Computed values

At the r2SCAN level, interstitial O at the coincidence interface of IrAl(110) with O-terminated α-quartz SiO2(0001) (most stable interstitial site, one solute atom per 1.27 nm², matched at 10:6 surface cells, rotated by 0°, SiO2 strained by 1.4% and -0.6%) (remark: not checked against measurements; an idealized interface, with no sites tried inside the SiO2; the partner has distorted; may depend strongly on the coverage; the host has moments that may be an artifact) shows a segregation energy from an interstitial site in bulk IrAl (negative if bound) of -4.02 eV.